First-principles data

r2SCAN+rVV10 gives C14H12Cl2N2O in P-1 a nearest neighbours (C–H) of 1.08 Å, a nearest neighbours (C–O) of 1.23 Å, a nearest neighbours (C–N) of 1.32 Å, a nearest neighbours (C–C) of 1.37 Å and a nearest neighbours (C–Cl) of 1.73 Å.

DFT (r2SCAN) gives Au8In3 in C2/m a nearest neighbours (Au–Au) of 2.87 Å and a nearest neighbours (Au–In) of 2.90 Å.

r2SCAN+U gives Sr3Co2CmO8 in Cm a nearest neighbours (Co–O) of 1.90 Å, a nearest neighbours (Cm–O) of 2.37 Å and a nearest neighbours (Sr–O) of 2.43 Å.

DFT (r2SCAN) gives Y3NiPd2 in P4/mmm a nearest neighbours (Y–Ni) of 2.95 Å and a nearest neighbours (Y–Pd) of 3.01 Å.

r2SCAN+rVV10 gives RhPS4 in P-1 a nearest neighbours (P–S) of 2.00 Å and a nearest neighbours (Rh–S) of 2.36 Å.

DFT (r2SCAN) predicts that Li4Tb3BiSe8 in R-3m has a nearest neighbours (Li–Se) of 2.82 Å, a nearest neighbours (Tb–Se) of 2.87 Å and a nearest neighbours (Bi–Se) of 2.92 Å.

r2SCAN+rVV10 gives Ag3Br3Cl2 in Cm a nearest neighbours (Ag–Cl) of 2.49 Å and a nearest neighbours (Ag–Br) of 2.59 Å.

r2SCAN+U predicts that CaNiO3 in P63/mmc has a nearest neighbours (Ni–O) of 1.85 Å and a nearest neighbours (Ca–O) of 2.58 Å.

DFT (r2SCAN) gives RhPd8Cu2 in C2/m a nearest neighbours (Rh–Pd) of 2.66 Å, a nearest neighbours (Pd–Cu) of 2.68 Å and a nearest neighbours (Pd–Pd) of 2.70 Å.

r2SCAN+U gives CsCo(SeO4)2 in P-1 a nearest neighbours (Se–O) of 1.62 Å, a nearest neighbours (Co–O) of 1.96 Å and a nearest neighbours (Cs–O) of 3.13 Å.

r2SCAN+rVV10 predicts that K3Np3HfS8 in R-3m has a nearest neighbours (Hf–S) of 2.58 Å, a nearest neighbours (Np–S) of 2.79 Å and a nearest neighbours (K–S) of 3.17 Å.

r2SCAN+rVV10 gives Na3MnSn3Se8 in R-3m a nearest neighbours (Mn–Se) of 2.68 Å, a nearest neighbours (Sn–Se) of 2.74 Å and a nearest neighbours (Na–Se) of 2.95 Å.

DFT (r2SCAN) gives DyCu3S3 in R-3 a nearest neighbours (Cu–S) of 2.31 Å and a nearest neighbours (Dy–S) of 2.74 Å.

r2SCAN+U gives jarosite-type RbFe3(SeO4)2(OH)6 a nearest neighbours (H–O) of 0.97 Å, a nearest neighbours (Se–O) of 1.63 Å, a nearest neighbours (Fe–O) of 2.00 Å and a nearest neighbours (Rb–O) of 2.92 Å.

r2SCAN+rVV10 predicts that C7H6N4NiS2 in P21/c has a nearest neighbours (C–H) of 1.08 Å, a nearest neighbours (C–N) of 1.17 Å, a nearest neighbours (C–S) of 1.63 Å and a nearest neighbours (Ni–N) of 1.95 Å.

DFT (r2SCAN) gives Ta4Nb5W2 in P-1 a nearest neighbours (Ta–W) of 2.77 Å and a nearest neighbours (Nb–Nb) of 2.79 Å.

DFT (r2SCAN) gives V7B4C4 in Immm a nearest neighbours (B–B) of 1.73 Å, a nearest neighbours (V–C) of 1.93 Å and a nearest neighbours (V–B) of 2.18 Å.

r2SCAN+rVV10 predicts that NaGe3SbTe5 in R3m has a nearest neighbours (Ge–Te) of 2.86 Å, a nearest neighbours (Sb–Te) of 3.05 Å and a nearest neighbours (Na–Te) of 3.17 Å.

r2SCAN+U gives RbSrPuCl6 in P-31c a nearest neighbours (Pu–Cl) of 2.74 Å, a nearest neighbours (Sr–Cl) of 2.90 Å and a nearest neighbours (Rb–Cl) of 3.32 Å.

DFT (r2SCAN) gives Fr3AlH6 in Fm-3m a nearest neighbours (Al–H) of 1.78 Å and a nearest neighbours (Fr–H) of 2.91 Å.

DFT (r2SCAN) predicts that HfNbZn in Amm2 has a nearest neighbours (Nb–Nb) of 2.77 Å and a nearest neighbours (Hf–Zn) of 2.81 Å.

r2SCAN+rVV10 gives KSrSnCl5 in C2/c a nearest neighbours (Sn–Cl) of 2.57 Å, a nearest neighbours (Sr–Cl) of 2.84 Å and a nearest neighbours (K–Cl) of 3.08 Å.

DFT (r2SCAN) predicts that Mg5ZnGa4 in P4/mmm has a nearest neighbours (Mg–Zn) of 2.82 Å and a nearest neighbours (Mg–Ga) of 2.89 Å.

r2SCAN+rVV10 gives Pb3TeSe2 in C2/c a nearest neighbours (Pb–Se) of 3.03 Å and a nearest neighbours (Pb–Te) of 3.18 Å.